crystal & method & remark & smallest V-C interatomic distance, central atom to ligand [angstrom] & longest V–C distance from central atom to ligand [angstrom] & IAO atomic charge at the V centre [e] & atoms-in-molecules (AIM) charge of the central V atom [e] & distance between the two central atoms [angstrom] \\
\hline
gaseous [V(vinyl)4]2 & PBE0-D3(BJ) & a ground state's spin is unsure; a species has a lower, rearranged form & 1.938 & 2.374 & 1.14 & 1.68 & 3.078 \\